Simulation summary

formula & symmetry & system & functional & result \\
\hline
A-type yttrium(III) oxide & - & - & DFT (PBE) & conduction-band effective mass 0.79 m_e \\
half-Heusler ScPdSb & F-43m & at 1.5 GPa & HSE06 hybrid DFT & theoretical E$_g$ (direct) 1.562 eV \\
WRuN & R3m, no. 160 & - & DFT (PBEsol) & lowest zone-center optical phonon frequency (negative if imaginary) 146.1 1/cm \\
Heusler LiPd$_2$Ge & Fm$\bar{3}$m, no. 225 & - & optB88-vdW & density of states within about 0.2 eV of the Fermi energy 0.479 states/eV per atom; average v$_F$ 6.718 10⁵ m/s \\